Calculated properties

Q: What does RPBE//rev-vdW-DF2 give for CH₃CH₂CH₂(a) → CH₃CHCH₂(a) + H(a) on the Al-terminated (100) face of RuAl?
A: The activation barrier relative to the adsorbed reactant is 1.17 eV.

Q: What does r2SCAN-D4//PBE0-D3(BJ) give for the gas-phase reaction Zn(iPr-amd)(C2H5) → Zn(C2H5) + iPr-amd (iPr-amd: N,N'-diisopropylacetamidinate) (remark: not checked against measurements)?
A: The enthalpy of reaction at 298 K is 338.4 kJ/mol.

Task: estimate the r²SCAN result for an O atom (bonded to 3 In and 1 Zn; to 2 In and 1 Zn without the defect; 3.44 Å from the defect) at interstitial H (charge +1; as a hydroxyl; nearest metals In at 2.6 Å, In at 2.6 Å, Ga at 2.8 Å, Zn at 3.4 Å and In at 3.5 Å) in a-InGaZnO₄ (low density, 4.75 g/cc) (remark: not checked against measurements; a learned potential made the glass; without the cell's charged background, about 0.2 eV higher per unit of positive charge; with the core hole its sign may differ).
Answer: initial-state chemical shift of the O 1s binding energy from its mean in the defect-free film -0.47 eV and O 1s binding energy shift in the initial-state approximation, relative to the same atom without the defect 0.12 eV

Task: estimate the PBE0-D3(BJ)/SMD//B3LYP-D4 with no outer waters result for the ligand exchange [Ti(OH)₄(H₂O)₂] + C₇H₅NO₄ → [TiO(C₇H₃NO₄)(H₂O)₃] + 2 H₂O in water (ligand, in any protonation state: dipicolinate) (remark: not checked against measurements, and ωB97M-V/SMD's mean absolute error on binding constants is 8.1 log units).
Answer: base-10 logarithm of the equilibrium constant at 25 °C 14.9

Q: What does r2SCAN+rVV10//rev-vdW-DF2 give for CH3C(C)C(CH3)O adsorbed on Ru(0001) (remark: the same calculation in rev-vdW-DF2 missed its lab check)?
A: The energy of formation from CH₄(g), H₂O(g) and H₂(g) is 3.84 eV.

Q: What does B2GP-PLYP-D3(BJ)//ωB97X-D3(BJ) give for the vapor-phase elimination of atomic O from BOF to give BF (remark: not checked against measurements)?
A: The bond dissociation energy D_0 is 7.46 eV.

Q: What does B2GP-PLYP-D3(BJ)//ωB97X-D3(BJ) give for the gas-phase ion-pair formation e⁻ + OiPr → MeCHO⁺ + CH3⁻ + e⁻ (parent molecule: isopropoxyl radical) (remark: not checked against measurements)?
A: The thermochemical onset at 0 K is 10.38 eV.

Q: What does harmonic transition-state theory on RPBE//rev-vdW-DF2 give for Cp(ads) → cyclo[CCHCHCHCH](ads) + H(ads) on the W(110) surface?
A: The log10 kf(200 °C) in s⁻¹ is 5.1, the log10 kf(300 °C) in s⁻¹ is 6.6, the log10 kf(400 °C) in s⁻¹ is 7.6 and the log₁₀(k_−1/s⁻¹), reverse step, per site with θ = 1 for each reacting adsorbate, T = 300 °C is 3.4.

Task: estimate the HSE06 result for V_O with 2 Al replacing 2 adjacent Hf near the a-HfO₂/a-In₃GaZn₂O₈ interface (0.1 Å into the a-HfO₂ from interface 1) (remark: one site in one model).
Answer: total spin magnetic moment (q = +2) 0.00 μB

Q: What does ωB97M-V//PBE0-D3(BJ) give for the gas-phase reaction NbBr5 + NH3 → NbBr4(NH2) + HBr (remark: not checked against measurements)?
A: The enthalpy of reaction at 298 K is 16.7 kJ/mol, the ΔrG (298 K, 1 bar) is 15 kJ/mol, the ΔrG (500 K, 1 bar) is 14 kJ/mol and the ΔrG (700 K, 1 bar) is 11 kJ/mol.

Q: What does PBEsol on rescaled r2SCAN geometries give for an isolated [110] nanowire with a diameter of 1.55 nm, made of scandium trialuminide in Pm3̄m (Al₄₈Sc₁₆ per period, 64 atoms in total)?
A: The g(EF), electronic density of states per atom at the Fermi level is 0.489 states/(eV atom).

Task: estimate the r2SCAN-D4//ωB97X-D3(BJ) result for the gas-phase DEA channel Mo(CF₃)Cl₅ + e⁻ → MoCl₅ + CF₃⁻ (remark: not checked against measurements).
Answer: thermochemical onset at 0 K -0.99 eV

Task: estimate the LAK + Landauer transport result for the Σ5 (001) twist grain boundary in fluorite CoSi2 (remark: the same calculation in r2SCAN missed its lab check on pure metals' clean boundaries; a lower structure may exist).
Answer: area-normalized resistance 2.04 fΩ m², mean electron reflectance 61.4 % and Landauer conductance per unit area 0.3016 ×10¹⁵ S/m²

Task: estimate the RPBE on r2SCAN+rVV10 geometries result for single Cr atom on suspended 1H-MoS₂ monolayer with a 21.8° 5-7 tilt grain boundary having Mo-Mo bonds (remark: not checked against measurements; assumes that the spin changes freely; leaving the opening costs more).
Answer: energy barrier for passing through the monolayer from the landing site 0.74 eV

Q: What does LAK on r2SCAN geometries give for a Zn atom (bonded to 4 O; to 5 O without the defect; 3.31 Å from the defect) at an O vacancy holding one H (charge -1; as H on metal; the missing O was bonded to 2 In and 2 Zn; nearest metals Zn at 1.9 Å, Zn at 2.0 Å, In at 2.2 Å, In at 2.4 Å and Zn at 3.3 Å) in a-InZnO (In:Zn = 1:2) (remark: such values missed their lab check; a learned potential made the glass; it may ionize in a larger cell; metals trap two of the electrons, and in HSE06 such forms are almost never as stable as charge +1)?
A: The ⁶⁷Zn C_Q is -17.6 MHz.

Q: What does ωB97M-V/SMD//B3LYP-D4 with no outer waters give for the aqueous conversion of [Ti(PO4)(OH)3(H2O)]²⁻ (distorted octahedral, singlet, ligand bound by 2 phosphoryl O) to [Ti(PO4)(OH)3]²⁻ (trigonal bipyramidal, singlet, ligand bound by 2 phosphoryl O) (balanced by liquid water; ligand, in any protonation state: phosphate) (remark: not checked against measurements)?
A: The standard Gibbs energy change (ΔG°, 25 °C) is -1.7 kJ/mol.

Q: What does r²SCAN give for LuCd3 in Cmcm (r2SCAN structure, axes c < a < b)?
A: The ballistic-limit conductance per cross-sectional area, current crossing the (001) plane is 0.577 ×10¹⁵ S/m², the ballistic-limit conductance per cross-sectional area, current crossing the (100) plane is 0.392 ×10¹⁵ S/m², the ballistic-limit conductance per cross-sectional area, current crossing the (010) plane is 0.449 ×10¹⁵ S/m², the ballistic-limit conductance per cross-sectional area, current crossing the (110) plane is 0.402 ×10¹⁵ S/m², the ballistic-limit conductance per cross-sectional area, current crossing the (101) plane is 0.539 ×10¹⁵ S/m² and the ballistic-limit conductance per cross-sectional area, current crossing the (011) plane is 0.566 ×10¹⁵ S/m².

Q: What does RPBE on rescaled r2SCAN geometries give for a free-standing (110) nanofilm (thickness 1.42 nm) of nickel monoaluminide in Pm3̄m (7-layer slab) (remark: this method missed its lab check on elements' work functions)?
A: The WF is 4.63 eV.

Task: estimate the rev-vdW-DF2//r2SCAN+rVV10 result for the reaction O-MoCl4* + HCOOH → O-MoCl3(O2CH)* + HCl (co-reactant's ligand exchange; following O-H* + MoCl5 → O-MoCl4* + HCl; the grafted Mo is bonded to one O of the surface) on α-cristobalite SiO₂(101) with 4.9 Q3 silanols (single Si-OH) per nm² (1.63 nm² simulation cell) (remark: r2SCAN+rVV10 missed its lab check on barriers; a lower path may exist).
Answer: activation barrier from the adsorbed state 0.82 eV, relative energy of the transition state (zero = separated reactants) 0.05 eV and Eb,rev referenced to the adsorbed products 0.19 eV

Task: estimate the r2SCAN+rVV10 result for the reaction [C2H3O2]* + Ru(tmm)(CO)3 → [C2H3O2]Ru(tmm)(CO)2* + CO (Ru(tmm)(CO)3 = tricarbonyl(trimethylenemethane)ruthenium) at a full inhibitor layer of acetic acid (bound by AcOH + NH2* → C2H3O2* + NH3; 4.3 per nm²) on amorphous Si3N4 with 4.3 NH2 and 4.3 NH per nm² (1.16 nm² cell) (remark: an unconfirmed saddle; one patch of a glass that a learned potential made; the slab has a lower form).
Answer: reacting Ru-O distance at the transition state 2.65 Å and reacting Ru-C distance at the transition state 2.72 Å

Task: estimate the harmonic transition-state theory on r2SCAN+rVV10//rev-vdW-DF2 result for N₂_ad → 2 N_ad on Mo(110) (remark: the same calculation in rev-vdW-DF2 missed its lab check on barriers).
Answer: log10 kf(200 °C) in s⁻¹ 6.5, log10 kf(300 °C) in s⁻¹ 7.8, log10 kf(400 °C) in s⁻¹ 8.7, log₁₀(k_−1/s⁻¹), reverse step, per site with θ = 1 for each reacting adsorbate, T = 300 °C -10.7 and base-10 logarithm of the reactive sticking coefficient at 300 °C 0.0

Task: estimate the RPBE//r2SCAN+rVV10 result for the reaction Cl* + H* → HCl(g) (recombinative desorption) at neighbouring atoms of two dimers in one row (Si-Cl and Si-H) on otherwise clean 2×1-reconstructed Si₀.₅Ge₀.₅(001) (2.46 nm² simulation cell) (remark: r2SCAN+rVV10 missed its lab check on barriers; no saddle was found; one random arrangement of the alloy).
Answer: activation energy 2.06 eV

Q: What does r²SCAN give for the H interstitial complexed with an O vacancy defect in zirconium orthosilicate in I4₁/amd (lowest formation energy configuration for each q) (remark: the supercell may bias an open shell's anisotropy; not checked against measurements)?
A: The formation energy shift per percent of tensile biaxial (001) strain, q = -2, at EF = EV is 29 meV/%, the lowest slope of formation energy vs. tensile strain among defect orientations, uniaxial stress along [100], charge -2, Fermi level at the valence band maximum is -29 meV/% and the maximum strain derivative of the defect formation energy over orientations, uniaxial tension along [100], charge state -2, Fermi level at the VBM is 57 meV/%.

Q: What does PBEsol on rescaled r2SCAN geometries give for a free-standing 0.67 nm thick (111) film of Ir in Fm-3m (3 atomic layers, with 7.8 Cl atoms/nm² adsorbed in an ordered layer on the top face, 300 K, current along [10-1]) (remark: not checked against measurements; the adsorbed atoms are so close that they probably repel and overlap)?
A: The ballistic electrical conductance per unit transverse length is 13.2 G₀/nm, the ballistic conductance normalised to cross-sectional area is 1.54 ×10¹⁵ S/m², the ballistic G/A as a fraction of the bulk value is 0.754, the σ/σ_bulk (same constant τ) is 0.522 and the ballistic conductance normalized to the clean-film value in the same crystallographic direction is 0.722.